Simulation summary

CsSrBr3 (P1)
functional: HSE06@PBE
calculated direct band gap: 5.487 eV

SnZrTiS₆, ultrathin sheet
functional: DFT-HSE06
calculated direct band gap: 1.837 eV

orthorhombic Al₃NP₂ (#21), +2% uniaxial strain along [100], other dimensions held
functional: DFT-PBEsol
remark: doubtful: the gap is so narrow that the bands may be crossed or inverted
calculated direct band gap: 0.299 eV

tetragonal SnZnO₂ (#99)
functional: PBE+D3(BJ)
calculated direct band gap: 1.116 eV

18H-SiC (P3m1)
functional: PBE0@PBE
calculated direct band gap: 4.827 eV
experiment: SiC (cubic, F-43m): smallest direct gap 6.0 eV (300 K)

monoclinic PbHg₃Se₂Te₂ (#8)
functional: HSE06@PBE
calculated direct band gap: 1.026 eV

baddeleyite-type TiO₂ (#14)
functional: DFT-r2SCAN
calculated direct band gap: 2.674 eV
experiment: TiO2 (anatase, I41/amd): smallest direct gap 3.5 eV

trigonal In₂BN₃ (#156)
functional: DFT-PBEsol
calculated direct band gap: 0.225 eV

rhombohedral CdZnSeTe (#160), +1.5% uniaxial strain along [1-100]
functional: HSE06@PBE
calculated direct band gap: 1.471 eV

monoclinic CaZnW₂O₈ (#3)
functional: DFT (LDA)
calculated direct band gap: 3.229 eV

rhombohedral Cs₄HgP₂ (#166)
functional: rev-vdW-DF2
calculated direct band gap: 0.905 eV

monoclinic InCu₇O₄ (#10)
functional: PBE0
calculated direct band gap: 2.424 eV